DFT results

Cu substituting for Fe in FePt2Ni (P4/mmm) (1 in 8) was studied in MACE-MPA-0 (machine-learned potential), where its substitutional energy equals 0.26 eV.

A Bi_Ti center (site 2 of 2) in Zr4Ti3N7 (P-1, triclinic) (1-in-6 replacement) was studied in BEEF-vdW (remark: doubtful: it includes the strain energy of another functional's geometry), where its substitutional energy equals 7.40 eV.

A Pt_Ag center in Ca2AgIn (Fm-3m, cubic) (1-in-8 replacement) was studied in HSE06, where its substitutional energy equals -0.84 eV.

A Cd_Mg center (site 1 of 4) in Mg9In2Al (P4/mmm, tetragonal) (1-in-36 replacement) was studied in LDA, where its substitutional energy equals -0.13 eV.

Fe substituting for Cr in HfCrN (P4/nmm) (1 in 8) was studied in PBEsol, where its substitutional energy equals 0.23 eV.

Co substituting for Ti in D019 Ti3In (P63/mmc) (1 in 18) was studied in PBEsol, where its substitutional energy equals 0.62 eV.

Within SevenNet-0 (machine-learned potential), a Pt_Mn center (11-fold site) in Mn2Ge (P63/mmc, hexagonal) (1-in-24 replacement) is found to have a substitutional energy of -0.40 eV.

S substituting for Sb in Ga4GeSb2Se (I-42m) (1 in 10) was studied in HSE06 (remark: doubtful: it includes the strain energy of another functional's geometry), where its substitutional energy equals -0.20 eV.